* PdAu2InBi in P3m1: r²SCAN average volume per atom 24.4 Å³ per atom
* tetragonal RhNi3Al4 in No. 123: AM05 average volume per atom 12.2 Å³ per atom